First-principles data

With r2SCAN+D3(BJ), we obtain for YBiO2I2 in P4mm (+3% biaxial strain parallel to (001), zero out-of-plane strain) (remark: without LO-TO splitting) an ω_max(Γ) of 454 1/cm. With DFT-r2SCAN, we obtain for InAsO4 in I41/amd a θD from the mean sound velocity of 475.0 K. Calculations on zinc blende SiGe (biaxial ε∥ = +1.2%, (110) plane) with DFT-PBEsol yield a softest optical mode frequency at q = 0 (negative if unstable) of 395.0 1/cm, an average lattice thermal conductivity at 300 K of 105.4 W/(m·K) and an average κL at 300 K (isotopically pure) of 147.1 W/(m·K). With DFT (LDA), we obtain for Ag2N2C2SO in Pm a GH of 4.11 GPa, an E_Hill of 11.56 GPa, an ω_max(Γ) of the simulation cell of 2249 1/cm, a Hill-averaged Poisson ratio of 0.406, a vL (polycrystal) of 2.485 km/s and a transverse acoustic velocity vT in polycrystalline form of 0.991 km/s.